Q: What does MACE-MPA-0 (machine-learned potential) give for Zn2GaBiO6 (R3) (remark: without LO-TO splitting)?
A: The ω_max(Γ) is 575 cm^-1.

Q: What does HSE06 give for IrGe (P63/mmc) (remark: without LO-TO splitting)?
A: The ω_max(Γ) is 223 cm^-1.

Q: What does MACE-MPA-0 (machine-learned potential) give for Ni2CuSe4 (C2/m) (remark: without LO-TO splitting)?
A: The ω_max(Γ) is 189 cm^-1.

Task: estimate the HSE06 result for Cd2CaS3 (C2/m) (remark: without LO-TO splitting).
Answer: ω_max(Γ) 280 cm^-1

Task: estimate the PBEsol result for SnAlMo4 (I422) (remark: without LO-TO splitting).
Answer: ω_max(Γ) 452 cm^-1

Task: estimate the MACE-MPA-0 (machine-learned potential) result for AuSr8N4 (R-3m) (remark: without LO-TO splitting).
Answer: ω_max(Γ) 380 cm^-1

Q: What does MACE-MPA-0 (machine-learned potential) give for La4RhLi2In (R-3m) (remark: without LO-TO splitting)?
A: The ω_max(Γ) is 263 cm^-1.

Q: What does PET-OMat-S (machine-learned potential) give for NiCdF6 (R-3) (remark: without LO-TO splitting)?
A: The ω_max(Γ) is 587 cm^-1.

Q: What does r2SCAN+D3(BJ) give for SiH8 (I-4m2) (at 0.5 GPa) (remark: without LO-TO splitting)?
A: The ω_max(Γ) is 4374 cm^-1.

Task: estimate the rVV10 result for C6H3Cl2NO2 (P21/m) (at 4 GPa) (remark: without LO-TO splitting).
Answer: ω_max(Γ) 3184 cm^-1

Task: estimate the EAM (force field) result for Ta7Zr (P4/mmm) (remark: without LO-TO splitting).
Answer: ω_max(Γ) 193 cm^-1

Task: estimate the MACE-MPA-0 (machine-learned potential) result for NiCoTi6 (P-6m2) (remark: without LO-TO splitting).
Answer: ω_max(Γ) 229 cm^-1

Task: estimate the EAM (force field) result for CuPdCo6 (Pmm2) (remark: without LO-TO splitting).
Answer: ω_max(Γ) 305 cm^-1

Task: estimate the HSE06 result for In2AgNi2 (P3m1) (remark: without LO-TO splitting).
Answer: ω_max(Γ) 221 cm^-1

Q: What does rev-vdW-DF2 give for Ba2CN2H2 (P-3m1) (remark: without LO-TO splitting)?
A: The ω_max(Γ) is 2039 cm^-1.

Q: What does PBEsol give for Fe4Mn2SiGe (P4/mmm) (remark: without LO-TO splitting)?
A: The ω_max(Γ) is 367 cm^-1.

Q: What does PET-OMat-S (machine-learned potential) give for AlZn4Ca2Si3 (C222) (remark: without LO-TO splitting)?
A: The ω_max(Γ) is 274 cm^-1.

Q: What does PET-OMat-S (machine-learned potential) give for Zn8Co (P-62m) (remark: without LO-TO splitting)?
A: The ω_max(Γ) is 232 cm^-1.

Task: estimate the MACE-MPA-0+D3(BJ) (machine-learned potential) result for Pd2TiO6 (P-31m) (remark: without LO-TO splitting).
Answer: ω_max(Γ) 674 cm^-1

Task: estimate the PBEsol result for Ir7In (Fm-3m) (remark: without LO-TO splitting).
Answer: ω_max(Γ) 234 cm^-1

Task: estimate the HSE06 result for MoCr4Ga (F-43m) (remark: without LO-TO splitting).
Answer: ω_max(Γ) 393 cm^-1

Q: What does PET-OMat-S (machine-learned potential) give for PbAg2GeS3Se (P21) (remark: without LO-TO splitting)?
A: The ω_max(Γ) is 367 cm^-1.

Task: estimate the rev-vdW-DF2 result for BiAuCa (P63/mmc) (remark: without LO-TO splitting).
Answer: ω_max(Γ) 178 cm^-1

Q: What does PET-OMAD-S (machine-learned potential) give for Sb6MoO12 (R-3) (remark: without LO-TO splitting)?
A: The ω_max(Γ) is 804 cm^-1.